DFT results

[r²SCAN+U] ordered SrW0.5Mo0.5O3 in P21/c: electrons per atom (filled shells, W 5d) = 3.3, band centre from the valence band top (filled shells, W 5d) = -5.64 eV, electrons per atom (filled shells, Mo 4d) = 4.1, band centre from the valence band top (filled shells, Mo 4d) = -3.95 eV, electrons per atom (filled shells, O 2p) = 5.1, band centre from the valence band top (filled shells, O 2p) = -4.83 eV